DFT results

When the (110) surface of Ti2MoAu [Fm-3m] (4.5 Å film) is calculated with r²SCAN+SOC (remark: doubtful: it includes the strain energy of another functional's geometry), the surface energy per unit area is 2.0 J/m2. We ran BLYP on La3Pt4Ge2 [C2/m] and found that its density of electronic states g(E) within roughly 0.2 eV on either side of the Fermi level is 0.652 states/eV per atom. We ran rev-vdW-DF2 on CoAg(11-20) [P3m1] (d<sub>slab</sub> = 8.1 Å) and found that its net magnetization is 0.9 μ_B/atom. When VN(110) [I4<sub>1</sub>md] (d<sub>slab</sub> = 4.7 Å) is calculated with HISS, the calculated band gap E<sub>g</sub> is 1.4 eV. Experiment gives bulk VN (NaCl type, Fm-3m) a band gap of 0 eV (a metal, no gap). We ran MS-PBEl on IrPt<sub>3</sub>(100) [P4/nmm] (d<sub>slab</sub> = 8.2 Å) and found that its density of electronic states g(E) within roughly 0.2 eV on either side of the Fermi level is 1.627 states/eV per atom. When InCoSb [F-43m] is calculated with PBEsol+DMFT, the largest persistent d-electron local moment in the paramagnet is 0.177 μB and the max. instantaneous d moment is 1.347 μB. We ran r²SCAN on TlNi<sub>3</sub>O<sub>6</sub>(010) [C2/m] (d<sub>slab</sub> = 8.4 Å) and found that its surface energy per unit area is 1.0 J/m2. We ran mBEEF on GdTlTe2 [R-3m] and found that its net magnetization is 1.8 μ_B/atom. We ran r²SCAN+rVV10 on Ba<sub>2</sub>NiCu [R3m] and found that its V/N is 33 Å3/atom. We ran r²SCAN on Se substituting for Te (4-fold site) in MoSn3S4Te4 [Cm] (1 in 8) and found that its a is 13.44 Å, its lattice parameter b is 8.100 Å, its length of lattice vector c is 7.876 Å, its doped-site bond distance d<sub>avg</sub>, averaged over the 4 nearest neighbours is 2.878 Å and its per-atom volume change ΔV/V<sub>0</sub> is -0.362 %. When Ga<sub>2</sub>AlP<sub>2</sub>Sb(010) [Cm] (d<sub>slab</sub> = 8.0 Å) is calculated with LDA, the EA is 4.2 eV. We ran r²SCAN on SrCa<sub>2</sub>Ir(001) [Cmcm] (d<sub>slab</sub> = 13.8 Å) and found that its density of electronic states g(E) within roughly 0.2 eV on either side of the Fermi level is 0.459 states/eV per atom. When CdZn<sub>2</sub>S<sub>2</sub>Te(11-20) [P3m1] (d<sub>slab</sub> = 10.2 Å) is calculated with HSE06, the EA is 3.7 eV. We ran PBEsol on a Va<sub>N</sub>[0] center (next to 6 Ta) in Ta<sub>2</sub>WN<sub>3</sub> [P-6m2] (supercell size: 24 atoms, reference: pure elements) and found that its E<sub>form</sub> is 4.0 eV. We ran HSE06 on the (10-11) surface of Pt2Sn5 [R-3m] (11.7 Å film) and found that its density of electronic states g(E) within roughly 0.2 eV on either side of the Fermi level is 0.344 states/eV per atom. When an Al<sub>Zn</sub> center in SrZn<sub>2</sub>P<sub>2</sub> [P-3m1] (1 out of 12) is calculated with PBEsol, the energy of substitution is 0.2 eV. When a neutral Pt vacancy (site 1 of 4) in Pt9AuCu2 [P4/mmm] (48-atom cell, from the pure elements) is calculated with PET-OMat-S (machine-learned potential), the E<sub>form</sub> is 0.7 eV. When Ti<sub>4</sub>Ga<sub>5</sub>Sn(110) [P4/m] (d<sub>slab</sub> = 17.9 Å) is calculated with PBEsol, the E<sub>vac</sub> − E<sub>F</sub> is 3.7 eV. When an As<sub>Ge</sub> center (site 3 of 3) in ZrCo<sub>6</sub>Ge<sub>6</sub> [Immm] (1 out of 12) is calculated with r²SCAN+SOC, the density of electronic states g(E) within roughly 0.4 eV on either side of the Fermi level is 0.581 states/eV per atom. We ran BLYP on ordered Mg<sub>0.5</sub>Zn<sub>0.5</sub>Hf<sub>0.5</sub>Zr<sub>0.5</sub>(110) [P4mm] (d<sub>slab</sub> = 10.9 Å) and found that its E<sub>vac</sub> − E<sub>F</sub> is 2.8 eV. When an Al<sub>Si</sub> center (5-fold site) in Mg<sub>5</sub>Si<sub>3</sub> [Fmmm] (1 out of 12) is calculated with r²SCAN, the density of electronic states g(E) within roughly 0.4 eV on either side of the Fermi level is 0.315 states/eV per atom. When a Va<sub>Bi</sub>[0] center in Pt<sub>2</sub>BiSe<sub>3</sub> [R-3m] (supercell size: 48 atoms, reference: pure elements) is calculated with GAM (remark: doubtful: it includes the strain energy of another functional's geometry), the E<sub>form</sub> is -1.1 eV. We ran r²SCAN on a nanosheet of TiMo<sub>2</sub>S<sub>5</sub>Se [Cm] (N = 2 layers) (remark: doubtful) and found that its EA is 6.0 eV. We ran PBEsol on rock salt NpSe(110) (d<sub>slab</sub> = 8.0 Å) and found that its average nearest-neighbour interatomic distance is 2.820 Å, its film thickness (nucleus to nucleus) is 6.391 Å and its shortest interatomic distance d<sub>min</sub> is 2.780 Å. We ran r²SCAN on an As<sub>Cu</sub>[0] center in CuIn<sub>3</sub>As<sub>2</sub>Se<sub>2</sub> [P-4m2] (periodic cell with 32 atoms) and found that its average outward breathing displacement of the defect's nearest neighbours is 0.229 Å and its maximum displacement of a host atom from its unrelaxed position is 0.242 Å. When a Ru<sub>Fe</sub> center (next to 4 Fe and 8 Pd) in Fe<sub>3</sub>Pd<sub>4</sub>Ni [C2/m] (1 out of 12) is calculated with r²SCAN, the density of electronic states g(E) within roughly 0.4 eV on either side of the Fermi level is 0.671 states/eV per atom, the spin polarization P close to the Fermi level is -57.98 %, the total magnetization of the cell is 45.95 μB and the maximum local spin moment is 3.484 μB. We ran HSE06 on a Va<sub>W</sub>[0] center (site 1 of 2) in ordered W<sub>0.5</sub>Mo<sub>0.5</sub> [P4/nmm] (periodic cell with 32 atoms) and found that its density of electronic states g(E) within roughly 0.4 eV on either side of the Fermi level is 0.406 states/eV per atom. When a Pb<sub>In</sub> center in Mg<sub>7</sub>In [Fm-3m] (1 out of 8) is calculated with r²SCAN (remark: doubtful), the energy of substitution is 0.1 eV. We ran LDA on a Se<sub>Ga</sub> center in hexagonal YGaO<sub>3</sub> [P6<sub>3</sub>cm] (1 out of 6) and found that its total magnetization of the cell is 0.970 μB. We ran HSE06+D3(BJ) on As<sub>4</sub>SO<sub>3</sub> [P1] and found that its formation energy from the elements is -0.5 eV per atom. We ran r²SCAN on ZnTiNb2O8 [P2] and found that its a is 4.696 Å, its lattice parameter b is 5.688 Å and its length of lattice vector c is 4.960 Å. When CaScCu<sub>2</sub>Ga<sub>2</sub>(11-20) [P-3m1] (d<sub>slab</sub> = 4.3 Å) is calculated with r²SCAN+D3(BJ)-ATM, the E<sub>vac</sub> − E<sub>F</sub> is 3.7 eV.